[r2SCAN ΔSCF on r2SCAN+rVV10 geometries] hydroxylated α-Al2O3(0001) termination with 15.3 μ-OH/nm², O atom (bonded to C and In; accepting an H bond from O; one of 6 alike) of intact adsorbed In(acac)3, surface coverage 0.73 nm⁻² (remark: its lab check passed, but had no case like this): core-level O 1s binding energy (from the vacuum level of the adsorbate-free surface, calibrated to one measured line) = 535.88 eV, core-level O 1s binding-energy shift (relative to the substrate's own line) = 1.64 eV, initial-state part of the O 1s shift (relative to the substrate's own line) = 1.80 eV, final-state (screening) part of the O 1s shift (relative to the substrate's own line) = -0.16 eV
[PBEsol ΔSCF on r2SCAN+rVV10 geometries] (0001)-oriented wurtzite-phase ZnO, surface-hydroxylated to 5.6 bridging OH groups/nm², surface O atom (bonded to Zn, and to Sn of the adsorbate; 0.6 Å above the adsorbate-free surface's top heavy atom) beside the adsorbed product of the step O-SnCl3* + H2O → O-SnCl2(OH)* + HCl (earlier: SnCl4 binds at O-H and loses Cl as HCl), surface coverage 0.92 nm⁻² (remark: its lab check passed, but had no case like this; the slab has an unscreened polarization field; the slab's own field lowers the top's lines by roughly 0.2 eV against the substrate's; the product may have lower forms): core-level O 1s binding energy (from the vacuum level of the adsorbate-free surface, calibrated to one measured line) = 532.69 eV, core-level O 1s binding-energy shift (relative to the substrate's own line) = -0.84 eV